We ran r2SCAN+rVV10 with HSE06 band edges on tetragonal SnO(001)/orthorhombic SrHfO<sub>3</sub>(010) and found that its band offset VBM(SnO) − VBM(SrHfO<sub>3</sub>) is 2.43 eV and its band offset CBM(SnO) − CBM(SrHfO<sub>3</sub>) is -3.07 eV.
We ran r2SCAN+rVV10 with HSE06 band edges on Amm2 BaTiO3(100) on P-4m2 AlInAs2(100) [zincblende (110)] and found that its band offset VBM(BaTiO<sub>3</sub>) − VBM(AlInAs<sub>2</sub>) is -2.93 eV and its band offset CBM(BaTiO<sub>3</sub>) − CBM(AlInAs<sub>2</sub>) is -0.817 eV.
We ran r2SCAN+rVV10 with HSE06 band edges on Pm-3m KZnF3(110) on Imma SiB3(110) and found that its band offset VBM(KZnF<sub>3</sub>) − VBM(SiB<sub>3</sub>) is -4.28 eV and its band offset CBM(KZnF<sub>3</sub>) − CBM(SiB<sub>3</sub>) is -0.0875 eV.
When InSe(0001) (P-6m2)/tetragonal LuVO<sub>4</sub>(100) is calculated with r2SCAN+rVV10 with HSE06 band edges, the band offset VBM(InSe) − VBM(LuVO<sub>4</sub>) is 3.07 eV and the band offset CBM(InSe) − CBM(LuVO<sub>4</sub>) is -0.249 eV.
When vacancy-ordered double perovskite Cs<sub>2</sub>ZrCl<sub>6</sub>(111)/hexagonal Na<sub>3</sub>P(0001) is calculated with r2SCAN+rVV10 with HSE06 band edges, the band offset VBM(Cs<sub>2</sub>ZrCl<sub>6</sub>) − VBM(Na<sub>3</sub>P) is -4.16 eV and the band offset CBM(Cs<sub>2</sub>ZrCl<sub>6</sub>) − CBM(Na<sub>3</sub>P) is -0.392 eV.
When rhombohedral Al<sub>2</sub>O<sub>3</sub>(0001)/InSe(0001) (P-6m2) is calculated with r2SCAN+rVV10 with HSE06 band edges, the band offset VBM(Al<sub>2</sub>O<sub>3</sub>) − VBM(InSe) is -1.12 eV and the band offset CBM(Al<sub>2</sub>O<sub>3</sub>) − CBM(InSe) is 5.97 eV.
When trigonal SnS<sub>2</sub>(0001)/trigonal Ge<sub>2</sub>Sb<sub>2</sub>Te<sub>5</sub>(0001) is calculated with r2SCAN+rVV10 with HSE06 band edges, the band offset VBM(SnS<sub>2</sub>) − VBM(Ge<sub>2</sub>Sb<sub>2</sub>Te<sub>5</sub>) is -2.08 eV and the band offset CBM(SnS<sub>2</sub>) − CBM(Ge<sub>2</sub>Sb<sub>2</sub>Te<sub>5</sub>) is -0.132 eV.
We ran r2SCAN+rVV10 with HSE06 band edges on zircon-type TaBO<sub>4</sub>(110)/orthorhombic MoO<sub>3</sub>(100) and found that its band offset VBM(TaBO<sub>4</sub>) − VBM(MoO<sub>3</sub>) is 0.257 eV and its band offset CBM(TaBO<sub>4</sub>) − CBM(MoO<sub>3</sub>) is 2.35 eV.
When rhombohedral SrNiF<sub>6</sub>(11-20)/SnSe(100) (Pnma) is calculated with r2SCAN+rVV10 with HSE06 band edges, the band offset VBM(SrNiF<sub>6</sub>) − VBM(SnSe) is -3.30 eV and the band offset CBM(SrNiF<sub>6</sub>) − CBM(SnSe) is -0.446 eV.
When Fm-3m CaO(100) on Cmcm La3TaO7(100) is calculated with r2SCAN+rVV10 with HSE06 band edges, the band offset VBM(CaO) − VBM(La<sub>3</sub>TaO<sub>7</sub>) is -0.0884 eV and the band offset CBM(CaO) − CBM(La<sub>3</sub>TaO<sub>7</sub>) is 0.296 eV.
We ran r2SCAN+rVV10 with HSE06 band edges on cubic Xe(111)/trigonal BaMg<sub>2</sub>Sb<sub>2</sub>(0001) and found that its band offset VBM(Xe) − VBM(BaMg<sub>2</sub>Sb<sub>2</sub>) is -4.13 eV and its band offset CBM(Xe) − CBM(BaMg<sub>2</sub>Sb<sub>2</sub>) is 1.67 eV.
When 6H SiC(10-10)/orthorhombic AlGaN<sub>2</sub>(010) [wurtzite (10-10)] is calculated with r2SCAN+rVV10 with HSE06 band edges, the band offset VBM(SiC) − VBM(AlGaN<sub>2</sub>) is 1.23 eV and the band offset CBM(SiC) − CBM(AlGaN<sub>2</sub>) is -0.242 eV.